DFT results

| Compound | Symmetry | Theory | B_0 [GPa] |
|---|---|---|---|
| AsInMgTe | R3m, #160 | r2SCAN+rVV10 | 48 |
| Ba4F2Fe3GaLa2O12 | Pmma, #51 | r2SCAN+U | 122 |